Computed values

triclinic CuIn24Si11S36 in P1 | r²SCAN+rVV10 (remark: the magnetic order is undecided) | net magnetic moment 0.0 μB per atom